With hybrid DFT (HSE06), we obtain for the Ga(Al)–Ge(Al) center in wurtzite AlN (charge 0, spin 1/2, about Cs symmetry, nucleus: Al with 4 N at 1.86 to 1.90 Å, 3.16 Å from the atom with the most spin, mean of 2 alike) (remark: this charge is never the stable one; rough, as it's sensitive to the k-mesh; the isotropic part lacks core polarization) a principal ²⁷Al hyperfine value (smallest in size) of 11.7 MHz, a principal ²⁷Al hyperfine value (middle in size) of 12.2 MHz and a principal ²⁷Al hyperfine value (largest in size) of 16.1 MHz.